Computed values

cyclo[CH(CH$_{3}$)CH$_{2}$CH$_{2}$CH$_{2}$CH$_{2}$] surface species on rhodium (111); rev-vdW-DF2 (remark: this method missed its lab check); adsorption energy, with more negative values meaning stronger binding: -0.78 eV; energy of formation from CH$_{4}$(g) and H$_{2}$(g): 3.23 eV
CH3 adsorbed on Mo(110) precovered with 12.5 C per nm², 1.12 nm² cell; optB88-vdW//rev-vdW-DF2 (remark: the same calculation in rev-vdW-DF2 missed its lab check on clean surfaces; the surface itself rearranges; the layer rearranges into a lower form than its reference; an adsorbed state may be short-lived; may include a further rebuilding of the surface); adsorption energy, with more negative values meaning stronger binding: -2.80 eV; ΔΔE_ads vs. clean surface (positive = weaker binding): -0.22 eV
H2S adsorbed on hydroxylated monoclinic HfO2(-111), with 2.3 terminal OH, 2.3 bridging OH and 2.3 H2O per nm², coverage 0.76 per nm², intact; rev-vdW-DF2//r²SCAN+rVV10 (remark: not checked against measurements; at best metastable, as a reacted form is lower in r2SCAN+rVV10); E$_{ad}$ (negative values indicate attraction to the surface): -0.59 eV
SiF$_{4}$ adsorbed on (112)-oriented, Si-terminated tetragonal MoSi$_{2}$ after predeposition of 7.3 Si atoms per nm², 1.24 nm² surface supercell; optB88-vdW//rev-vdW-DF2 (remark: the same calculation in rev-vdW-DF2 missed its lab check on clean surfaces; the search may have missed a lower arrangement of the layer); adsorption energy, with more negative values meaning stronger binding: -0.35 eV; ΔΔE_ads vs. clean surface (positive = weaker binding): -0.06 eV
AlCl₃ over fluorinated c-In₂O₃(111) (bixbyite, 3.4 F_br per nm²), 0.56 intact molecules per nm²; r²SCAN+rVV10 (remark: not checked against measurements; counts from the monomer, though the vapour can be largely dimers; a bond of the surface opens); E$_{ad}$ (negative values indicate attraction to the surface): -2.86 eV
WF$_{6}$ adsorbed at the fluorinated (0001) face of α-Al$_{2}$O$_{3}$, 15.3 bridging F per square nanometre, non-dissociative adsorption, θ = 0.73 nm⁻²; RPBE-D3//r²SCAN+rVV10 (remark: not checked against measurements); E$_{ad}$ (negative values indicate attraction to the surface): -0.26 eV
H$_{2}$O* on Ir(211); RPBE//rev-vdW-DF2 (remark: the same calculation in rev-vdW-DF2 missed its lab check); adsorption energy, with more negative values meaning stronger binding: -0.29 eV
HfCp(NMe2)3 adsorbed on bare Ti(0001), coverage 0.84 per nm², intact; r²SCAN+rVV10 (remark: this method missed its lab check; the slab's magnetism is unchecked; the slab's magnetism is probably much exaggerated; at best metastable, as a reacted form is lower in r2SCAN+rVV10); E$_{ad}$ (negative values indicate attraction to the surface): -3.12 eV
SiCl4 adsorbed on Si-terminated HfSi(210) (axes b < c < a); rev-vdW-DF2 (remark: this method missed its lab check); adsorption energy, with more negative values meaning stronger binding: -0.64 eV; ΔE$_{f}$ (vs. HCl(g), SiH$_{4}$(g), H$_{2}$(g)): -3.80 eV
NF$_{3}$ adsorbed on the clean, buckled-dimer Ge(100)-p(2×2) surface, non-dissociative adsorption, θ = 0.78 nm⁻²; r²SCAN+rVV10 (remark: this method missed its lab check; at best metastable, as a reacted form is lower in r2SCAN+rVV10); E$_{ad}$ (negative values indicate attraction to the surface): -0.26 eV
AlH$_{2}$Br on the mixed aluminum/scandium-terminated Al$_{3}$Sc (111) surface; RPBE//rev-vdW-DF2 (remark: the same calculation in rev-vdW-DF2 missed its lab check; some starts fell apart, so it may be short-lived); adsorption energy, with more negative values meaning stronger binding: -1.12 eV; E$_{form}$ (ref. Al(s), HBr(g), H$_{2}$(g)): -1.33 eV
SnCl$_{4}$/hydroxylated anatase TiO$_{2}$(001), terminal OH density 4.7 nm⁻², non-dissociative adsorption, θ = 0.78 nm⁻²; ωB97M-V//r²SCAN+rVV10 (remark: not checked against measurements; the real surface's reconstruction is left out); E$_{ad}$ (negative values indicate attraction to the surface): -0.80 eV
HfI$_{4}$ adsorbed on TiN(111) with a full monolayer of NH at the next N lattice sites, non-dissociative adsorption, θ = 1.08 nm⁻²; rev-vdW-DF2 (remark: not checked against measurements; an idealized termination); E$_{ad}$ (negative values indicate attraction to the surface): -1.71 eV
CH3I adsorbed on Al/Ir-terminated IrAl(110); optB88-vdW//rev-vdW-DF2 (remark: the same calculation in rev-vdW-DF2 missed its lab check); adsorption energy, with more negative values meaning stronger binding: -0.90 eV; ΔE$_{f}$ (vs. CH$_{4}$(g), HI(g), H$_{2}$(g)): -0.26 eV
TiCl$_{4}$ adsorbed on a bare NiO(100) slab, non-dissociative adsorption, θ = 0.73 nm⁻²; RPBE-D3//r²SCAN+rVV10 (remark: not checked against measurements; no Hubbard U); E$_{ad}$ (negative values indicate attraction to the surface): -2.31 eV
AlCpCl2 adsorbed on Al-terminated θ-CuAl2(001); optB88-vdW//rev-vdW-DF2 (remark: the same calculation in rev-vdW-DF2 missed its lab check); adsorption energy, with more negative values meaning stronger binding: -1.89 eV; formation energy taking Al(s), CH$_{4}$(g), HCl(g) and H$_{2}$(g) as the reference states: 1.53 eV
Ga(acac)3 adsorbed on α-cristobalite SiO2(101) with 4.9 single silanols per nm², non-dissociative adsorption, θ = 0.61 nm⁻²; HSE06-D3//r²SCAN+rVV10 (remark: the same calculation in r2SCAN+rVV10 missed its lab check); E$_{ad}$ (negative values indicate attraction to the surface): -1.44 eV
CO adsorption on Si(100)-2×1 with a single F on each atom of every dimer, non-dissociative adsorption, θ = 0.85 nm⁻²; RPBE-D3//r²SCAN+rVV10 (remark: not checked against measurements; at best metastable, as a reacted form is lower in r2SCAN+rVV10); E$_{ad}$ (negative values indicate attraction to the surface): -0.16 eV
HfCp(NMe2)3 adsorbed on hydroxylated monoclinic ZrO2(-111), with 4.5 bridging OH per nm², non-dissociative adsorption, θ = 0.75 nm⁻²; rev-vdW-DF2//r²SCAN+rVV10 (remark: not checked against measurements; at best metastable, as a reacted form is lower in r2SCAN+rVV10); E$_{ad}$ (negative values indicate attraction to the surface): -0.92 eV
SF$_{4}$ adsorption complex on an isolated two-dimensional MoS$_{2}$ single layer, non-dissociative adsorption, θ = 0.72 nm⁻²; rev-vdW-DF2//r²SCAN+rVV10 (remark: not checked against measurements); E$_{ad}$ (negative values indicate attraction to the surface): -0.24 eV
CHCOH adsorbed on Co(0001); r²SCAN+rVV10//rev-vdW-DF2 (remark: the same calculation in rev-vdW-DF2 missed its lab check); adsorption energy, with more negative values meaning stronger binding: -3.46 eV; ΔE$_{f}$ (vs. CH$_{4}$(g), H$_{2}$O(g), H$_{2}$(g)): 2.52 eV
NbBr$_{4}$ on Si-terminated NbSi$_{2}$(10-12); r²SCAN+rVV10//rev-vdW-DF2 (remark: the same calculation in rev-vdW-DF2 missed its lab check); adsorption energy, with more negative values meaning stronger binding: -3.32 eV; E$_{form}$ (ref. Nb(s), HBr(g), H$_{2}$(g)): -6.28 eV
SiH3(NMe2) adsorbed on bare wurtzite ZnO(10-10), non-dissociative adsorption, θ = 0.75 nm⁻²; RPBE-D3//r²SCAN+rVV10 (remark: not checked against measurements; at best metastable, as a reacted form is lower in r2SCAN+rVV10); E$_{ad}$ (negative values indicate attraction to the surface): -1.45 eV
atomic F adsorbed on bare zinc-blende ZnS(110), coverage 0.82 per nm²; HSE06-D3//r²SCAN+rVV10 (remark: the same calculation in r2SCAN+rVV10 missed its lab check; a bond of the surface opens); E$_{ad}$ (negative values indicate attraction to the surface): -2.42 eV; adsorption energy relative to ½ F$_{2}$: -1.65 eV